Computed values

gaseous MgMe(NH2), name: amido(methyl)magnesium
functional: G0W0@ωB97X-D3(BJ)//ωB97X-D3(BJ)
electron binding energy of occupied level 1, numbered downward from the highest with degenerate levels taken together: 8.8 eV

shorted metal-ferroelectric-metal structure of Pca2_1 Hf0.5Zr0.5O2(111) with Ru(0001) as top and bottom electrodes, 6 cation planes thick, ordered alloy, hcp Ru strained to fit the film, abrupt single-domain model, polarization counted from cubic fluorite, with Ta in place of the metal of the electrode's first plane at its top interface
functional: PBEsol on r²SCAN+rVV10 geometries
remark: not checked against measurements; an electrode reconstructed
change in mean electron barrier of both interfaces on polarization reversal (P_up − P_down): -0.14 eV
energy difference between polarization states (up minus down): 0.13 J/m²

near-interfacial V_O center in the SiO2 (amorphous)/β-Ga2O3(-201) stack, 6.1 Å into β-Ga2O3 from interface 2, site bonded to 4 Ga
functional: HSE06
remark: one site in one model
total spin magnetisation in charge state +2: 0.00 μ_B
minimum gallium–gallium separation across the vacancy in the +2 charge state: 3.34 Å

indium zinc oxide (amorphous, 1 In per 2 Zn), O atom (bonded to 1 In and 3 Zn; to 2 In and 2 Zn without the defect; 1.51 Å from the defect) at an O vacancy (charge +2; the missing O was bonded to 1 In and 3 Zn; nearest metals Zn at 1.9 Å, Zn at 2.3 Å, In at 2.3 Å, Zn at 2.6 Å and Zn at 2.9 Å)
functional: LAK on r²SCAN geometries
remark: such values missed their lab check; a learned potential made the glass; the sign means little, as η is near 1
nuclear quadrupole coupling constant C_Q of ¹⁷O: 2.87 MHz

substitutional Au on the Ru site in amorphous Ru50Zr50, unweighted average over sites
functional: PBEsol on r²SCAN geometries
remark: not checked against measurements; a learned potential made the glass
substitution energy with bulk Au and bulk Ru as reference states: -0.49 eV

gaseous SbCl2(OtBu)⁺, doublet, cation of: (tert-butoxo)dichloroantimony
functional: ωB97X-D3(BJ)
remark: the ion is at best metastable
shortest center-to-ligand Sb-Cl distance: 2.269 Å
longest Sb–Cl distance from the central atom to a ligand: 2.292 Å
d(Sb–O): 2.109 Å
bond angle ∠(Cl–Sb–Cl): 98 deg
narrowest Cl–Sb–O angle: 90 deg
maximum Cl–Sb–O valence angle: 95 deg

amorphous In-Ga-Zn-O (In:Ga:Zn = 4:1:1), In atom (neighbours O at 2.07, 2.14, 2.14, 2.17 and 2.26 Å; nearest metal In at 3.25 Å; 2.89 Å from the defect) at interstitial H (charge +1; as a hydroxyl; nearest metals Ga at 2.7 Å, In at 2.7 Å, In at 2.8 Å, In at 2.9 Å and In at 3.0 Å)
functional: r²SCAN
remark: not checked against measurements; a learned potential made the glass; includes a lasting rearrangement of the glass; without the cell's charged background, about 0.2 eV higher per unit of positive charge; with the core hole its sign may differ
initial-state In 1s core-level shift (CLS) from the mean In binding energy in the defect-free film: 0.67 eV
change in the atom's initial-state In 1s binding energy on introducing the defect: 0.47 eV

rutile SnO2 [P42/mnm], Ga on Sn's site, charge +1, no free-carrier scattering, 1e20 defects/cm³
functional: PBEsol (partly with r²SCAN force constants) + T-matrix and Boltzmann transport
remark: the same calculation in r2SCAN missed its lab check on dopants that give free carriers; the defect's scattering is probably a little low
average defect scattering rate of 1.5 THz phonons from the force-constant difference alone: 3.3 ns⁻¹
average defect scattering rate of 2 THz phonons from the force-constant difference alone: 16 ns⁻¹
average defect scattering rate of 3 THz phonons from the force-constant difference alone: 85 ns⁻¹
average defect scattering rate of 4 THz phonons from the force-constant difference alone: 78 ns⁻¹
average defect scattering rate of 6 THz phonons from the force-constant difference alone: 90 ns⁻¹
average defect scattering rate of 8 THz phonons from the force-constant difference alone: 110 ns⁻¹

wurtzite GaN [P63mc], Mn on Ga's site next to Sn on Ga's site, in its lowest form at each charge
functional: HSE06
remark: a doubtful electronic state; not checked against measurements
defect level E(+1/0) − E_v, hydrostatic strain with ΔV/V₀ = -1.5%: 1.293 eV
defect level E(+1/0) − E_v, hydrostatic strain with ΔV/V₀ = +1.5%: 1.198 eV
defect level E(+1/0) − E_v, (001) biaxial strain of +2%: 1.170 eV
(+1/0) charge transition level above the VBM at -1% strain under uniaxial stress along [100], most favorable defect orientation: 1.210 eV
(+1/0) charge transition level above the VBM at +1% strain under uniaxial stress along [100], most favorable defect orientation: 1.238 eV

indium gallium oxide (amorphous, 1 In per 5 Ga), O atom (bonded to 1 In and 2 Ga; 2.96 Å from the defect) at an O vacancy (charge 0; the missing O was bonded to 3 Ga; nearest metals Ga at 1.4 Å, Ga at 1.7 Å, Ga at 2.8 Å, Ga at 3.1 Å and Ga at 3.3 Å)
functional: LAK on r²SCAN geometries
remark: such values missed their lab check; a learned potential made the glass; includes a lasting rearrangement of the glass
nuclear quadrupole coupling constant C_Q of ¹⁷O: 6.27 MHz

GaP [No. 216], recoiling Ga atom, one 13.1 eV recoil event along [0.27 -0.77 1] in a 144-atom cell at 0 K, 4-fold coordinated by P, launched 48° from the vector to a bonded neighbour, initial line of flight passing 0.9 Å from the Ga atom 3.8 Å ahead
functional: PBEsol on r²SCAN geometries
remark: not checked against measurements
maximum potential energy along the trajectory relative to the perfect crystal: 8.99 eV

AlN [No. 186], ordered alloy with B on 1 of 2 Al sites, wurtzite structure, neutral AlBN2 supercell, space group Cm, B occupying complete (0001) planes, sheared on (10-10) along [-12-10], all other stress components relaxed
functional: r²SCAN
remark: the cell distorts with no load, and only one orientation of that was followed; B has broken a bond, so the cell is no longer wurtzite
strain along the plane normal under 1.4% shear: 0.6 %
strain along the plane normal under 3.5% shear: 1.4 %
strain along the plane normal under 7% shear: 2.6 %
strain along the plane normal under 10.5% shear: 3.8 %
strain along the plane normal under 12.2% shear: 4.4 %
strain along the plane normal under 14% shear: 4.9 %